pristine (001) facet of m-HfO₂, Cl atom (bonded to Cl, and to Hf of the surface) of intact adsorbed Cl2, adsorption density 0.95 nm⁻² by r2SCAN+rVV10 (remark: the surface is metastable, as it has a lower form; partly dissociated, with a bond stretched by over 18%; at best metastable, as a reacted form is lower; a bond of the surface opens) → internuclear distance of the chlorine-chlorine bond 2.39 Å, Cl(adsorbate)-Hf(surface) bond distance 2.58 Å, Δz above the uppermost heavy atom of the adsorbate-free surface 2.0 Å